Compound  Symmetry  System  Method  Remark  Result
first saddle point along the Si–N bond-breaking path for Si(NH2)3-N(CH3)2 (SiCN cluster model) + F⁻ in water  -  3 further explicit waters, etchant at 1 mol/L, associative path; at this point: Si-F forms  B3LYP-D4/C-PCM  -  internuclear distance of the scissile Si–N bond to the leaving group 1.789 Å; imaginary frequency magnitude 140 cm-1; length of the partially formed Si-F bond 2.383 Å; entering group–reaction centre–leaving group angle 179 degrees
low-density non-crystalline InGaZnO4 (mass density 4.75 g/cm³)  -  O atom (neighbours Ga at 1.82 Å (which has 4 O), In at 2.09 Å (4 O), In at 2.13 Å (3 O); 3.35 Å from the defect) at an O vacancy holding one H (charge -1; as H on metal; the missing O was bonded to 1 In, 1 Ga and 1 Zn; nearest metals In at 2.0 Å, Zn at 2.0 Å, Ga at 2.0 Å, Ga at 3.0 Å and Zn at 3.7 Å)  HSE06 ΔSCF on r2SCAN geometries  not checked against measurements; a learned potential made the glass; it may ionize in a larger cell; metals trap two of the electrons, and in HSE06 such forms are almost never as stable as charge +1; without the cell's charged background, about 0.2 eV higher per unit of positive charge  core-electron binding energy shift ΔCEBE of O 1s from the O mean in the defect-free film -0.67 eV
alpha-quartz SiO2  -  interstitial iridium, charge +1, spin 1, about C2 symmetry, nucleus: O with 2 Si at 1.66 to 1.67 Å and 1 Ir at 2.08 Å, 2.08 Å from the atom with the most spin, mean of 2 alike  r2SCAN on HSE06 geometries  in a test radical the isotropic part was over 25% off the all-electron value  ¹⁷O isotropic hyperfine coupling constant -0.20 MHz; ¹⁷O axial hyperfine parameter b with A∥ = a + 2b -0.80 MHz
[1-100](22-43) symmetric tilt GB (tilt axis, then GB plane) in hcp Ru  -  -  LAK + Landauer transport  the same calculation in r2SCAN missed its lab check  Sharvin-corrected specific resistance 0.584 fΩ m²; ⟨R⟩, average electron reflection probability 48.9 %; Landauer conductance per unit area 0.8363 ×10¹⁵ S/m²
P-4m2 Si3Ge doped with 1.5×10²¹ cm⁻³ Sn (4.17% of the Si sites)  -  ordered alloy, periodic array of neutral dopants, site beside 2 Si and 2 Ge, at the undoped r2SCAN lattice, site symmetry mm2, no spin-orbit coupling  r²SCAN  the same calculation in HSE06 missed its lab check; another form is close in energy, and other methods may prefer it  calculated shift in bandgap energy from the undoped to the doped crystal (host-like band edges) -0.063 eV
ligand-exchange equilibrium [WO2(OH)2(H2O)2] + H2O2 ⇌ [WO(O2)(OH)2(H2O)2] + H2O in water  -  ligand, in any protonation state: peroxide  ωB97M-V/SMD//B3LYP-D4 with 12 explicit outer waters plus a DLPNO-CCSD(T) correction found without them  not checked against measurements, and ωB97M-V/SMD's mean absolute error on binding constants is 1.8 log units  log K at 25 °C 3.7
wurtzite AlN with Sc on 25% of the cation sites, with the dopants filling whole columns along c  -  stress-free, Al36Sc12N48 cell, single domain  GGA-PBEsol  -  elastic constant C11 312 GPa; elastic constant C12 148 GPa; elastic constant C13 126 GPa; elastic constant C33 236 GPa; elastic constant C44 99 GPa
AlN  P63mc  Mg on Al's site at the prismatic stacking fault on (11-20), R = 1/2[1-101], q = -1  HSE06 on r2SCAN geometries  not checked against measurements  E_seg at the site nearest the fault plane, negative for binding -0.237 eV
surface reaction CH3CH2OH* + O* ⟶ CH3CH2O* + OH* on the Mo(110) slab  -  -  optB88-vdW//rev-vdW-DF2  the same calculation in rev-vdW-DF2 missed its lab check  ΔE‡ from the separately adsorbed reactants 0.16 eV
the reaction HCO* → CH* + O* on Rh(111) precovered with 7.9 O per nm²  -  1.01 nm² cell  rev-vdW-DF2  not checked against measurements; the layer rearranges into a higher form than its reference, and a lower one may exist; the search may have missed a lower arrangement of the layer  ΔEr (each adsorbed species calculated separately) 0.60 eV
reaction Ir(EtCp)(chd)* → Ir(cyclo[C(CHCH3)CHCHCHCH])(chd)* + H* on Ir(111) precovered with 7.4 O per nm²  -  1.61 nm² cell, chd: 1,3-cyclohexadiene  optB88-vdW//rev-vdW-DF2  the same calculation in rev-vdW-DF2 missed its lab check on clean surfaces' barriers; includes a transfer of charge that depends on the cell, and is probably overstated; an adsorbed state may be short-lived; the barrier may be too high, as the path starts above the reactants' lowest state  intrinsic activation energy of the surface step, from the adsorbed reactant 1.19 eV
reaction Ni(tmeda)Cl2* → Ni(CH3N(CH3)CH2CHN(CH3)CH3)Cl2* + H* on Al/Ni-terminated NiAl(110) precovered with 12.2 Al per nm²  -  1.64 nm² cell, tmeda: tetramethylethylenediamine  harmonic transition-state theory on r2SCAN+rVV10//rev-vdW-DF2  the same calculation in rev-vdW-DF2 missed its lab check on clean surfaces' barriers; the surface itself rearranges; only an estimate, as no saddle converged; may be too fast, as any rise to the separated fragments isn't counted; may be bound too weakly, as this method favours another spin  log10 of the reaction probability per incident gas molecule at 300 °C 0.0
rock-salt phase of GaN containing 8.33 at.% Zn (cation basis) and 8.33 at.% O (anion basis)  -  0 GPa, Ga44Zn4N44O4 quasirandom supercell, single configuration  r2SCAN+rVV10  this method missed its lab check  E − Ewz 804.8 meV per formula unit
the gas-phase ion-pair formation e⁻ + GaMe2(NC4H8) → GaMe(NC4H8)⁺ + CH3⁻ + e⁻  -  ligand: pyrrolidino  PBE0-D3(BJ)//ωB97X-D3(BJ)  not checked against measurements  0 K thermochemical threshold energy 9.20 eV
gas-phase dissociative electron attachment e⁻ + triazole → C2H2N3 (SMILES C1=NC=N[N]1) + H⁻  -  parent molecule: 1,2,4-triazole  CCSD(T)//ωB97X-D3(BJ)  not checked against measurements  0 K thermochemical threshold energy 3.90 eV
Sn3Au3K  Pmmn  r2SCAN-relaxed structure, a < b < c  r²SCAN  -  a-axis ρ₀λ figure of merit in the constant-mean-free-path approximation 17.8 ×10⁻¹⁶ Ω m²; resistivity–mean free path product for transport along b, constant-λ approximation 26.9 ×10⁻¹⁶ Ω m²; resistivity–mean free path product for transport along c, constant-λ approximation 18.9 ×10⁻¹⁶ Ω m²; ρλ (constant λ, from direction-averaged σ) 20.5 ×10⁻¹⁶ Ω m²
formation of CH3CH(CH3)CH3* and TaI4* from Ta(CH3CH(CH2)CH3)I4* and H* on the Al termination of Al3Ta(110)  -  -  RPBE//rev-vdW-DF2  this method puts whole depositions too far uphill  ΔEr (each adsorbed species calculated separately) -2.18 eV
an isolated pair of neutral K and Ca atoms  -  lowest electronic state found, relative to the separate atoms  scalar-relativistic CCSD(T)  not checked against measurements  interatomic potential energy U(r) at r = 0.5 Å 866.1 eV; interatomic potential energy U(r) at r = 0.6 Å 529.9 eV; interatomic potential energy U(r) at r = 0.7 Å 341.1 eV; interatomic potential energy U(r) at r = 0.8 Å 216.1 eV; interatomic potential energy U(r) at r = 0.9 Å 139.4 eV; interatomic potential energy U(r) at r = 1 Å 95.66 eV
surface reaction NH(ads) → H(ads) + N(ads) on Al-terminated Al3Ti(110)  -  -  harmonic transition-state theory on optB88-vdW//rev-vdW-DF2  the same calculation in rev-vdW-DF2 missed its lab check on barriers  log10 k_fwd (s⁻¹) at 200 °C 0.7; log10 k_fwd (s⁻¹) at 300 °C 2.9; log10 k_fwd (s⁻¹) at 400 °C 4.5; log10 of the reverse rate coefficient in s⁻¹ per surface site at 300 °C, for unit coverages of the reacting species 5.4
LuNi2 Laves phase  Fd-3m  r2SCAN structure  r2SCAN + Boltzmann transport with a constant mean free path  not checked against measurements  three-axis-averaged transverse orbital Δρ/ρ(0) at Bℓ = 100 T nm (ℓ the mean free path) 1.8 %; three-axis-averaged transverse orbital Δρ/ρ(0) at Bℓ = 1000 T nm (ℓ the mean free path) 60 %; longitudinal orbital MR (three-axis average, field × mean free path = 100 T nm) 1.0 %; longitudinal orbital MR (three-axis average, field × mean free path = 1000 T nm) 22 %
a-HfO2 (6.7 OH/nm²)  -  reaction Ta(NMe2)5 → Ta(NMe2)4* + NMe2* (with one of the surface's OH pulled off it and onto the Ta, so that the unit has no bond to the surface; Ta(NMe2)5 = pentakis(dimethylamido)tantalum), 1.19 nm² surface unit cell  rev-vdW-DF2//r2SCAN+rVV10  not checked against measurements; a product has no bond to the surface, and might desorb; one patch of a glass that a learned potential made  final-state energy with products adsorbed, relative to reactants at infinite separation -0.71 eV
sphalerite-type Al0.75Sc0.25N with Hf occupying 12.5% of the cation sublattice and compensating vacancies occupying 4.17% of it  -  0 GPa, Al28Sc12Hf6N48 quasirandom supercell, single configuration  r2SCAN+rVV10  -  V/N_cation 23.97 Å^3
Pt3Si  C2/m  -  rev-vdW-DF2  -  shortest Pt-Pt interatomic distance 2.786 Å; minimum Pt-Si distance 2.354 Å; shortest Si-Si interatomic distance 3.371 Å
fluorinated wurtzite ZnO(0001), with 5.6 bridging F per nm²  -  surface F atom (bonded to 3 Zn; level with the surface's top heavy atom; one of 6 alike)  HSE06 ΔSCF on r2SCAN+rVV10 geometries  its lab check passed, but had no case like this; the slab has an unscreened polarization field  F 1s XPS binding energy on the vacuum scale with single-line experimental calibration 689.35 eV